WC gives Al2In3GaN6 (Cm) (remark: doubtful: it includes the strain energy of another functional's geometry) an energy of mixing from Al5GaN6 and In5GaN6 in the P31m structure of 19.02 meV/atom.